ZnInGaTe<sub>4</sub> (zinc indium gallium telluride) (C2), -3% biaxial strain in the (001) plane | r2SCAN | lattice constant a 8.704 Å | lattice constant b 11.98 Å | lattice constant c 6.025 Å | density 5.828 g/cm³ | mean distance to the nearest neighbour 2.649 Å | shortest distance from In to its first shell of neighbours 2.780 Å
Nb<sub>2</sub>W<sub>3</sub>C<sub>2</sub>N<sub>3</sub> (Pm) | LDA | lattice constant a 5.024 Å | lattice constant b 2.819 Å | lattice constant c 7.670 Å | density 12.99 g/cm³ | mean distance to the nearest neighbour 2.176 Å | β of the conventional cell 109.1 °